Computed values

Formula	Symmetry	System	Theory	Remark	Result
Sc3SbAs2Se3Te6	-	2D form	GGA-PBE	-	avg. NN distance rNN 2.820 angstrom; z_max − z_min of the atomic positions 6.760 angstrom; a-axis length 7.028 angstrom; Sb–neighbour distance averaged over the 6 closest atoms 2.983 angstrom; As–neighbour distance averaged over the 6 closest atoms 2.889 angstrom
In2GaSe2S	Cm	sheet, 1 layer	PBE+D3	doubtful: it includes the strain energy of another functional's geometry	ΔHf -0.5 eV atom⁻¹
ordered InTe0.5Se0.5	R3m	2D form, 2 ML	LDA	doubtful	IP 5.2 eV
FeCoNi	I4mm	aluminum substitutional on iron (Al(Fe)), site fraction 1/9	GGA-PBE	-	a-axis length 2.494 angstrom; unit-cell edge length c 10.81 angstrom; ⟨d⟩ from the doped site to its 12 NNs 2.546 angstrom; relative change in mean atomic volume 0.095 %
(11-20) MgCd2PAs surface	P3m1	4.2 Å thick film	GGA-PBEsol	-	surface energy 0.6 J/m2
ordered Ge0.25Si0.75	Pmm2	neutral silicon-on-germanium antisite (Si(Ge)), biaxial ε∥ = +1% in (100) ({110} in cubic indices), 32 atoms/cell	PBE0@PBE	-	computed max. energy gap near EF 1.472 eV; computed E_gap (HOMO-LUMO) 1.472 eV
1T-HfSe2	P-3m1	neutral H interstitial, under +0.8% of biaxial strain in the (0001) plane, 27-atom cell, Hf-rich	vdW-DF-cx	doubtful: it includes the strain energy of another functional's geometry	ΔEf 1.0 eV
barium telluride	-	(110) slab, t ≈ 10 Å, outermost Ba atoms replaced with Sr	PW91	-	electron affinity (EA) 2.7 eV
(11-20) AlGaMgO4 surface	R3m	4.7 Å thick film	LDA	-	computed Eg 2.7 eV
(110) Fe2CuNi surface	P4/mmm	3.6 Å thick film	EAM (force field)	-	surface energy 1.6 J/m2
CdNi2Br6	C2/m	2D form, layer count 1	LDA	doubtful: it includes the strain energy of another functional's geometry	ΔHf -0.7 eV atom⁻¹
SrSnPb2	P4/mmm	-	GGA-PBE	-	computed Eg 0.0 eV